According to r2SCAN, a He interstitial defect (Heᵢ) in Y₅Pd₁₄ (P1̄) (remark: in a cell of 19 atoms) has an E_bind (single He interstitial) of -1.08 eV and a V(host + one He atom) − V(host) of 3.8 Å3.
According to r2SCAN, a He interstitial defect (Heᵢ) in NaLaGd₆Zr₂N₁₀ (P6̄m2) has an E_bind (single He interstitial) of -0.69 eV, a V(host + one He atom) − V(host) of 3.3 Å3 and a change in total magnetization of the cell upon insertion of one He atom of 0.00 μ_B.
At the r2SCAN level, interstitial He in Lu2OsAl3 (P63/mmc) (remark: in a cell of 24 atoms) shows an E_bind (single He interstitial) of -2.28 eV and a V(host + one He atom) − V(host) of 6.4 Å3.
At the r2SCAN level, interstitial He in Lu2Hf3N6 (C2/m) shows an E_bind (single He interstitial) of -0.56 eV, a V(host + one He atom) − V(host) of 1.5 Å3 and a change in total magnetization of the cell upon insertion of one He atom of 0.00 μ_B.
At the r2SCAN level, interstitial He in YIr3Sn2 (P6mm) shows an E_bind (single He interstitial) of -0.81 eV, a V(host + one He atom) − V(host) of 4.0 Å3 and a change in total magnetization of the cell upon insertion of one He atom of 0.00 μ_B.
At the r2SCAN level, a He interstitial defect (Heᵢ) in Sc₆Hf₃C₆Sb₂ (P3̄1m) shows an E_bind (single He interstitial) of -0.41 eV, a V(host + one He atom) − V(host) of 1.5 Å3 and a change in total magnetization of the cell upon insertion of one He atom of 0.00 μ_B.
At the r2SCAN level, interstitial He in Eu6ClF13 (P3) shows an E_bind (single He interstitial) of -0.05 eV, a V(host + one He atom) − V(host) of 2.2 Å3 and a change in total magnetization of the cell upon insertion of one He atom of 0.00 μ_B.
At the r2SCAN level, interstitial He in Ac2Hf2O7 (Fd-3m) shows an E_bind (single He interstitial) of -0.87 eV, a V(host + one He atom) − V(host) of 2.2 Å3 and a change in total magnetization of the cell upon insertion of one He atom of 0.00 μ_B.
According to r2SCAN, a He interstitial defect (Heᵢ) in HfTa₂O₇ (Ima2) has an E_bind (single He interstitial) of -0.79 eV, a V(host + one He atom) − V(host) of 5.1 Å3 and a change in total magnetization of the cell upon insertion of one He atom of 0.00 μ_B.
According to r2SCAN, a He interstitial defect (Heᵢ) in Sc₃CuZn₂N (Fd3̄m) has an E_bind (single He interstitial) of -1.53 eV, a V(host + one He atom) − V(host) of 2.2 Å3 and a change in total magnetization of the cell upon insertion of one He atom of -2.75 μ_B.
At the r2SCAN level, interstitial He in NaTa7Nb2C9 (P4/mmm) shows an E_bind (single He interstitial) of -0.97 eV and a V(host + one He atom) − V(host) of 2.9 Å3.
According to r2SCAN, a He interstitial defect (Heᵢ) in Zr₂(CN₂)N₂ (P6₃/mmc) has an E_bind (single He interstitial) of -0.66 eV, a V(host + one He atom) − V(host) of 2.0 Å3 and a change in total magnetization of the cell upon insertion of one He atom of 0.00 μ_B.
According to r2SCAN, a He interstitial defect (Heᵢ) in Sc₃V₆C₈ (R3̄) has an E_bind (single He interstitial) of -1.69 eV, a V(host + one He atom) − V(host) of 5.9 Å3 and a change in total magnetization of the cell upon insertion of one He atom of 0.00 μ_B.
At the r2SCAN level, a He interstitial defect (Heᵢ) in Sc₆Nb₂C₇ (Fm3̄m) shows an E_bind (single He interstitial) of -0.59 eV, a V(host + one He atom) − V(host) of 1.8 Å3 and a change in total magnetization of the cell upon insertion of one He atom of -0.76 μ_B.
According to r2SCAN, a He interstitial defect (Heᵢ) in Ni₈IrAl₈Si₂ (R3m) has an E_bind (single He interstitial) of -1.59 eV and a V(host + one He atom) − V(host) of 4.0 Å3.
According to MS2, a He interstitial defect (Heᵢ) in Hf₂Ta₄Rh₅Ir₂Sb₇ (C2) (remark: in a cell of 20 atoms) has an E_bind (single He interstitial) of -0.58 eV and a V(host + one He atom) − V(host) of 2.2 Å3.